First-principles data

compound; symmetry; functional; formation enthalpy [eV atom⁻¹]
MgV2I6; C2/m; HSE06+D3(BJ); -1.4